Simulation summary

- interstitial lithium near the interface between amorphous SiO2 and the underlying amorphous InGaZnO4, 0.7 Å into the amorphous SiO2 from interface 2, bonded to 3 O at charge +1: TASK (remark: one site in one model; shallow levels aren't counted) stable charge across the gap of amorphous InGaZnO4 1 e